Compound  Case  Method  Remark  O 1s binding energy shift without final-state effects, relative to the O average in the defect-free film [eV]  Change in the atom's initial-state O 1s binding energy on introducing the defect [eV]
a-InGaZnO4 at a low density of 4.75 g/cm³  O atom (bonded to 1 In and 3 Zn; 3.28 Å from the defect) at an O vacancy (charge 0; the missing O was bonded to 1 In, 1 Ga and 1 Zn; nearest metals In at 1.6 Å, Ga at 1.7 Å, Zn at 1.8 Å, In at 3.7 Å and Zn at 4.0 Å)  r2SCAN  not checked against measurements; a learned potential made the glass; with the core hole its sign may differ  0.53  -0.23